According to v2-sregTM, trigonal PdPtSb2(10-10) (P-3m1) (film thickness 10.7 Å) has a WF of 4.63 eV.

According to PBEsol, the (001) surface of GdTiO3 (Pnma) (10.7 Å film) has a WF of 2.96 eV.